Simulation summary

Ti2AlC on diamond(001) was studied in r2SCAN meta-GGA, where its areal energy density of the interface equals 1.33 J m⁻².